First-principles data

Q: What does DFT (r2SCAN) give for Ag$_{2}$AlSnS$_{4}$ (space group I$\bar{4}$)?
A: The Bader volume averaged over Ag sites is 22.6 Å³, the Bader volume averaged over Al sites is 5.4 Å³, the Bader volume averaged over Sn sites is 23.3 Å³ and the Bader volume averaged over S sites is 29.1 Å³.

Q: What does DFT (r2SCAN) give for face-centered cubic Pt?
A: The PDOS(E$_{F}$) of platinum 5d orbitals per eV per atom of Pt is 1.86.

Task: estimate the r2SCAN+U result for NaNp$_{2}$F$_{8}$ (space group C2/m).
Answer: Bader volume averaged over Na sites 8.4 Å³, Bader volume averaged over Np sites 15.9 Å³ and Bader volume averaged over F sites 12.4 Å³

Task: estimate the DFT (r2SCAN) result for La2Pd4As3Te (space group P-4m2).
Answer: computed E$_{g}$ 0.00 eV

Q: What does r2SCAN shifted to the HSE06 gap give for RuO$_{2}$F (space group Pnna)?
A: The computed absorption threshold measured from the band-gap energy is 0.09 eV, the E$_{onset}$ (direct absorption, α = 10/μm) is 2.50 eV, the α at 589 nm (direct transitions only) is 0.00 per μm and the photovoltaic efficiency limit of a 0.5 μm film from direct optical transitions is 12.5 %.

Task: estimate the DFT (r2SCAN) result for Ca$_{3}$Pd$_{8}$Pt (space group R$\bar{3}$m).
Answer: R(450 nm) 52 %, R(550 nm) 61 %, R(633 nm) 64 % and R(650 nm) 63 %

Q: What does DFT (r2SCAN) give for Pd2AgTl (space group P4/mmm)?
A: The Pd–Ag nearest-neighbor distance is 2.86 angstrom and the Pd–Tl nearest-neighbor distance is 2.86 angstrom.

Task: estimate the r2SCAN+rVV10 shifted to the HSE06 gap result for Rb2CuAuS2 (space group C2/m).
Answer: refractive index n$_{b}$ at 589 nm 1.86, n(589 nm) nearly ⊥ bc 2.20 and n (λ = 589 nm, E at 4° to c) 3.07